First-principles data

siderite (FeCO3) (R-3c), +2% biaxial strain in the (11-20) plane, other dimensions held by r2SCAN → net magnetization 0.80 Bohr magnetons per atom
WMoCSi (Pmm2) by PBE → cell volume per atom 13.0 Å3/atom
cubic GeHfO₃ (Pm3̄m, cubic), at 3 GPa by PBEsol → effective mass of electrons 0.27 mₑ
SnO, 2D form, +4.8% uniaxial strain along a shortest lattice vector, other dimensions held by PBE (remark: doubtful) → effective mass of electrons 0.45 mₑ